With r²SCAN on r²SCAN+rVV10 geometries, we obtain for a slab model of the orthorhombic Pca21 Hf0.5Zr0.5O2 (001) surface (free-standing, 6 cation layers) (polar axis c, Hf and Zr in alternate planes, 1×2 cell, with 2 × (OH⁻ added on the positive face and H⁺ added on the negative face), doped with 1 La for Hf and 1 F for O per 53 Å² cell, dopants in the outermost cation layer at the polarization's positive face) (remark: not checked against measurements; sensitive to the arrangement of H) a change in E_vac(positive polar face) − E_vac(negative polar face) due to doping of 0.12 eV.
With DFT (r2SCAN), we obtain for Ti2AlC (P63/mmc) (MAX-phase structure, in tension along [2-1-10], other stresses relaxed) a strain energy at 1% tensile strain of 1.3 meV per atom, a strain energy at 2.5% tensile strain of 7.8 meV per atom, a strain energy at 5% tensile strain of 29.7 meV per atom, a strain energy at 7.5% tensile strain of 63.5 meV per atom, a strain energy at 10% tensile strain of 107.3 meV per atom and a strain energy at 12.5% tensile strain of 159.2 meV per atom.
With RPBE//rev-vdW-DF2, we obtain for the reaction CHCHNH2* → CHCHNH* + H* on Ni/Si-terminated NiSi(010) (axes b < a < c) a forward barrier E_a,fwd, referenced to the adsorbed reactant of 0.56 eV.
With rev-vdW-DF2, we obtain for the H adatom on Co/Si-terminated CoSi(100) at an initial I coverage of 6.0 nm⁻² (surface cell area 1.17 nm²) (remark: this method missed its lab check on clean surfaces) a ΔE_form, H2(g) reference of -0.15 eV and a ΔE_ads relative to the clean surface (positive = weaker adsorption) of 0.07 eV.